Crystal	Symmetry	Case	Functional	Remark	Surface formation energy [J/m2]
In4AlAsSb4 (100)	No. 44	9.0 Å film	DFT (PBEsol)	-	0.48
La3Cu (100)	No. 44	3.6 Å film	BEEF-vdW	doubtful: it includes the strain energy of another functional's geometry	0.93
PdNi4 (110)	No. 87	12.0 Å film	EAM (force field)	-	2.03
SrCa8Pd6 (0001)	No. 148	12.0 Å film	SCAN+rVV10	doubtful: it includes the strain energy of another functional's geometry	0.62
BaNiO2	Cmcm	(100) surface, 11.3 Å film	rigid-ion Morse (force field)	-	1.55
ZrNiSi (100)	No. 139	11.1 Å film	PET-OMat-S (machine-learned potential)	-	2.15
Sc3RhNi2 (110)	No. 123	6.6 Å film	HSE06 hybrid DFT	doubtful: it includes the strain energy of another functional's geometry	1.52
Mg4LaIr2 (100)	No. 136	8.4 Å film	r2SCAN meta-GGA	-	1.34